H interstitial near the m-HfO2(001)/a-SiO2 interface, 0.5 Å from interface 2 in a-SiO2, bonded to 1 O for q = +1 and to 2 Hf for q = -1 / TASK (remark: one site in one model; shallow levels aren't counted) / lowest-energy charge state with the Fermi level at the valence-band maximum of monoclinic HfO2 1 e / equilibrium charge state q for E_F at the monoclinic HfO2 CBM -1 e